## zinc blende GaN co-doped with 16.7% Li and 16.7% Nb on the cation sites, σ = 0, single SQS configuration, Ga32Li8Nb8N48
r²SCAN results
remark: not checked against measurements
lattice parameter a: 4.569 Å

## shorted metal-ferroelectric-metal structure of Pca2_1 HfO2(001) with Mo(110) as top and bottom electrodes, 8 cation planes thick, bcc Mo strained to fit the film, abrupt single-domain model, polarization counted from cubic fluorite, with 1/2 H added for each outermost cation at its top interface, polarized toward the top interface
LDA on r²SCAN+rVV10 geometries results
remark: not checked against measurements; includes any change in the interface's reconstruction
H incorporation energy at the interface vs. the stoichiometric interface and H2 at 0 K (uncorrected): -0.89 eV per H added

## single W adatom at a close-packed step of Au(100)
r²SCAN+rVV10 results
remark: the adatom is metastable, as it's lower once it enters or rearranges the surface
distance to the nearest Au atom at the step's foot: 2.64 Å
Bader charge at the foot of the step: 0.93 e
absolute Hirshfeld spin magnetic moment at the base of the step: 2.76 Bohr magnetons

## fluorinated rutile SnO2(110) slab with 9.3 surface F per nm², reaction Sn(NMe3)* + 4 F* → Sn vacancy + SnF4(NMe3)(g) at a top Sn atom (originally bonded to 5 O and 1 F), surface area of 1.29 nm² per cell
ωB97M-V//r²SCAN+rVV10 results
remark: not checked against measurements; a state may be metastable; sensitive to the slab's thickness
E_des of the etch product: 4.90 eV

## amorphous Ga-Zn oxide (Ga:Zn = 5:1), Ga atom (neighbours O at 1.82, 1.83, 1.84 and 1.93 Å; nearest metal Ga at 3.05 Å; 2.35 Å from the defect) at an O vacancy (charge +2; the missing O was bonded to 2 Ga and 1 Zn; nearest metals Ga at 1.6 Å, Ga at 2.4 Å, Zn at 2.8 Å, Ga at 3.4 Å and Ga at 3.6 Å)
r²SCAN results
remark: not checked against measurements; a learned potential made the glass; without the cell's charged background, about 0.2 eV higher per unit of positive charge; with the core hole its sign may differ
initial-state Ga 1s core-level binding energy shift relative to the Ga average in the defect-free film: 0.22 eV
initial-state Ga 1s core-level binding energy shift relative to the same atom in the defect-free structure: 0.66 eV

## initially bare Si(111), with adatoms and rest atoms (2×2), after adsorbing 3.9 HCl per nm², 1.53 nm² cell
r²SCAN+rVV10 results
remark: a rebuilt layer, which a real surface needn't reach; this method missed its lab check on level shifts
change in vacuum level on surface modification, aligned to the potential in the slab interior: 0.32 eV

## short-circuited TiN(111)/Al0.67Sc0.33N(0001)/TiN(111) capacitor with a wurtzite film and Ti-terminated electrodes, 8 cation planes thick, ordered alloy with zigzag chains of the rarer cation, rock-salt TiN strained to fit the film, single domain, with Mg in place of all the outermost cations at its top interface
PBEsol on r²SCAN+rVV10 geometries results
remark: not checked against measurements; the electrode is strained by up to 5.6%; an interface reacted; such voltages were far off in lab checks, mostly with the wrong sign
built-in voltage (ΦBn,top − ΦBn,bottom)/q at D = 0: 0.22 V

## *SiCl2I2 → *SiClI2 + *Cl on the Co/Si-terminated CoSi2(110) facet
r²SCAN+rVV10//rev-vdW-DF2 results
remark: not checked against measurements
reaction energy with each species adsorbed separately: -1.30 eV

## reaction Ir(cod)(Cp)* → Ir(cyclo[CCHCHCHCH])(cod)* + H* on Ir(211) precovered with 1.6 (Cp) per nm², 1.82 nm² cell, cod: 1,5-cyclooctadiene
optB88-vdW//rev-vdW-DF2 results
remark: the same calculation in rev-vdW-DF2 missed its lab check on clean surfaces' barriers; the barrier may be far too high, as the path may not begin at the reactant's lowest pose; any barrier to entering the layer is left out
saddle-point energy with respect to the gaseous reactant: -2.10 eV

## a-InZnO (In:Zn = 2:1), Zn atom (bonded to 4 O; 2.77 Å from the defect) at interstitial H (charge -1; as a hydroxyl; nearest metals Zn at 2.4 Å, In at 2.6 Å, In at 2.7 Å, Zn at 2.8 Å and In at 2.9 Å)
r²SCAN results
remark: such values missed their lab check; a learned potential made the glass; it may ionize in a larger cell; metals trap two of the electrons, and in HSE06 such forms are almost never as stable as charge +1; includes a lasting rearrangement of the glass
electric quadrupole interaction constant C_Q(⁶⁷Zn): 22.7 MHz
electric field gradient asymmetry parameter: 0.83

## AlN (P63mc), Sn on Al's site at the threading screw (c-type) dislocation, Burgers vector [0001], line along [0001], lowest core structure found, one defect per 10.0 Å of line
dielectric-dependent r²SCAN hybrid on r²SCAN geometries results
remark: the same calculation in r2SCAN missed its lab check in Si
binding energy to the dislocation in charge state +1 (positive = attractive): 1.46 eV

## Ni at the Σ13 (510) symmetric tilt boundary with a [001] tilt axis in bcc molybdenum, interstitial solute, N/A = 3.95 nm⁻²
PBEsol + Landauer transport results
remark: the same calculation in r2SCAN missed its lab check on pure metals' clean boundaries; may not be converged
solute contribution to the specific grain boundary resistance: 0.033 fΩ m²
RA: 0.593 fΩ m²
mean electron reflectance: 43.0 %
Landauer conductance per unit cross-sectional area: 0.7252 ×10¹⁵ S/m²

## clean Cu(100) single-crystal surface, ordered monolayer of the phosphonic acid C11H26NO3P (R-PO(OH)2 → RPO3H* + ½ H2, R = 11-aminoundecyl), surface density 4.51 molecules per nm², 2 in each cell
r²SCAN+rVV10 on rev-vdW-DF2 geometries results
remark: this kind of calculation missed its lab check; such changes were mostly too negative
coating-induced work function change: -0.33 eV

## amorphous In-Ga oxide (In:Ga = 1:1), In atom (bonded to 7 O at 2.08 to 2.38 Å), defect-free, quenched sample 8
r²SCAN with semicore states results
remark: such values missed their lab check, which had only other elements; a learned potential made the glass
¹¹⁵In quadrupole coupling C_Q (eQV_zz/h): -151 MHz

## amorphous Ru24Ta36N40, melt-quenched, atoms at rest
r²SCAN + Kubo-Greenwood on PBEsol geometries results
remark: this method missed its lab check on glasses; the true value may be far higher, owing to localization; not fully relaxed; a learned potential made the glass
ρ(T → 0): 371 μΩ cm

## Rh (Fm-3m), cleavage fracture on a (111) plane decorated with Ir_Rh substitutional defects, 4.0 Ir atoms/nm² (1 per 4 primitive surface cells), charge-neutral supercell, cleaved between atomic layers 2.19 Å apart
PBEsol on rescaled r²SCAN geometries results
remark: not checked against measurements
Griffith work of fracture after relaxation (both fracture surfaces together): 4.98 J m⁻²

## bare InP(110) surface, C atom (in C2H6N; bonded to 3 H and N; one of 2 alike) of the adsorbed product of the step Ti(NMe2)4 → Ti(NMe2)3* + NMe2*, surface coverage 0.68 nm⁻²
r²SCAN on r²SCAN+rVV10 geometries results
remark: the product may have lower forms
Bader atomic charge q(C) in the electronic ground state: 0.43 e
Bader charge on core-ionised C, counting the hole's positive charge: -0.75 e
Bader electrons gained by the adsorbate upon core-hole creation (overestimates the charge transfer): 0.20

## low-cristobalite SiO2(101) with 4.9 Si-H per square nanometre, etch step (*O)3SiH + HF(g) + H2O(g) → (*O)2SiHF + *OH + H2O(g) (HF breaking the Si-O back bond, with H2O as the proton's relay), simulation cell of 1.63 nm²
transition-state theory on rev-vdW-DF2//r²SCAN+rVV10 results
remark: r2SCAN+rVV10 missed its lab check on barriers
log10 k (k in s⁻¹, reaction from the adsorbed state, 25 °C): -1.5
log10 k (k in s⁻¹, reaction from the adsorbed state, 250 °C): 3.5
log10 k (k in s⁻¹, reaction from the adsorbed state, 600 °C): 6.2

## amorphous mixed oxide of indium, gallium and zinc in the atomic proportions 2:1:2, In atom (bonded to 6 O; 3.96 Å from the defect) at two interstitial H from a split H2 (charge 0; as one H on metal and a hydroxyl; the metals nearest to either H are Zn at 1.6 Å, In at 2.7 Å, In at 2.8 Å, Zn at 2.8 Å and In at 3.1 Å)
LAK on r²SCAN geometries results
remark: such values missed their lab check, which had only other elements; a learned potential made the glass
¹¹⁵In quadrupole coupling C_Q (eQV_zz/h): -163 MHz

## Cl_O defect in a-In-Ga-Zn-O with a cation ratio of In:Ga:Zn = 1:2:1
HSE06 (relaxed in HSE06) results
remark: a learned potential made the glass; not checked against measurements; a lower hop is often missed; one hop doesn't show how mobile it is
SD of the lowest hop barrier over sites, Cl hopping at charge +1: 0.28 eV

## *SiClI → *SiCl + *I on the Si/Ti-terminated Ti5Si3(0001) facet
rev-vdW-DF2 results
remark: not checked against measurements; the program warned about an electronic state
reaction energy with each species adsorbed separately: -0.87 eV

## Al(CH3)2Cl adsorbed on Al/Ni-terminated NiAl(110) precovered with 3.0 ethylcyclopentadienyl groups per square nanometre, in-plane cell area 1.64 nm²
rev-vdW-DF2 results
remark: this method missed its lab check on clean surfaces; it may split as it lands; the clean surface's cell may differ in width; it binds differently on the clean surface
change in adsorbate binding energy from the clean surface (positive = weakened, negative = strengthened): 0.17 eV

## intermediate complex in the ligand exchange MoI4 + Zn(C2H5)2 → Mo(C2H5)I3 + Zn(C2H5)I in the gas phase, triplet, with both the old and the new bonds, off the path
ωB97X-D3(BJ) results
molybdenum–iodine distance for the bond that the reaction cleaves: 2.61 Å
MBO(Mo–I) for the bond broken during the reaction: 1.08
zinc–carbon distance for the bond that the reaction cleaves: 2.13 Å
MBO(Zn–C) for the bond broken during the reaction: 0.55
Mo-C bond distance (bond that forms during the reaction): 2.39 Å
Mo-C MBO (bond formed on reaction): 0.52

## Ag (Fm-3m), vacancy-mediated Sn diffusion on the Ag sublattice, path: the lowest for long-range travel
GGA-PBEsol results
remark: a rival form or path lies close; this method missed its lab check
energy barrier to migration with the cell volume changed hydrostatically by -1.5%: 0.797 eV
energy barrier to migration with the cell volume changed hydrostatically by +1.5%: 0.732 eV
migration energy at -2% biaxial strain in the (111) plane for the most favorable orientation: 0.804 eV
migration energy at +2% biaxial strain in the (111) plane for the most favorable orientation: 0.692 eV
activation energy for migration in the most favorable orientation, uniaxially stressed along [100] to -1% strain: 0.738 eV
activation energy for migration in the most favorable orientation, uniaxially stressed along [100] to +1% strain: 0.708 eV

## S-substituted SnO2 (P42/mnm, 1.04% of the O sublattice, dopant concentration 5.7×10²⁰ cm⁻³), periodic array of neutral dopants, undoped r2SCAN lattice, site symmetry m, no SOC
LAK on r²SCAN geometries results
remark: not checked against measurements; another form is close in energy, and other methods may prefer it
theoretical ⟨E⟩ − Ev of the impurity band in the bandgap: 0.35 eV
theoretical low-energy edge of the impurity band in the forbidden gap, measured from the VB top: 0.34 eV
theoretical high-energy edge of the impurity band in the forbidden gap, measured from the top of the valence band: 0.37 eV
in-gap impurity band (IB) occupancy: 100 %
percentage sulfur character of the dopant-induced band in the gap: 46 %
total projected weight of the in-gap impurity states on S's neighbors: 3 %

## rhombohedral LaAlO3 (R-3c), Sb substitutional on Al, minimum-energy configuration at every charge state
DD-r²SCAN results
remark: rough, as the host's stress is far from linear; not checked against measurements
minimum principal component of the elastic dipole tensor for q = 0 (positive = expansive): 14.6 eV
middle principal value of the elastic dipole tensor Pij at q = 0 (positive = expands the crystal): 37.8 eV
largest principal value of the elastic dipole tensor in charge state 0 (positive for lattice expansion): 37.8 eV

## the gas-phase dissociative ionization e⁻ + YCl3(NMe3) → YCl2(NMe3) + Cl⁺ + 2 e⁻
r²SCAN-D4//ωB97X-D3(BJ) results
remark: not checked against measurements
Eth (thermochemical, 0 K): 18.73 eV

## vacant O site with 2 N occupying 2 adjacent O sites, near the amorphous Al2O3/amorphous InGaZnO4 interface, z = 1.2 Å into amorphous Al2O3, with z = 0 at interface 1
HSE results
remark: one site in one model; this method missed its lab check
isotropic HFCC (14N) of the atom with the largest spin population, charge state +4: 35.0 MHz

## gas-phase dissociative electron attachment e⁻ + Y(NH2)(OiPr)2 → Y(OiPr)2 + NH2⁻
B2GP-PLYP-D3(BJ)//ωB97X-D3(BJ) results
remark: not checked against measurements
Eth (thermochemical, 0 K): 3.32 eV

## dissociation of cyclo[C(CO)CCHCHCH]* into cyclo[CCCHCHCH]* and CO* on Pt(111)
RPBE//rev-vdW-DF2 results
activation barrier relative to the adsorbed reactant: 0.91 eV

## rearranged NH2/NH-terminated amorphous Si3N4 after adsorption of 0.9 HCl/nm², surface area of 1.16 nm² per cell
r²SCAN+rVV10 results
remark: a rebuilt layer, which a real surface needn't reach; one patch of a glass that a learned potential made; the starting surface has a lower form
change in vacuum level on surface modification, aligned to the potential in the slab interior: -0.10 eV

## gas-phase conversion of SiF2(OH)2 to SiF(OH)3 via protonolysis by H2O with release of HF
ωB97X-D3(BJ) results
new Si–O bond length in the first product: 1.63 Å
Si–O Mayer bond order in the first product (new bond): 1.25
Hirshfeld atomic charge of silicon in product 1: 0.59 e
interatomic distance R(H-F) of the newly created bond in the second product: 0.93 Å
Mayer bond order (MBO) of the newly formed H–F bond in the second product: 0.97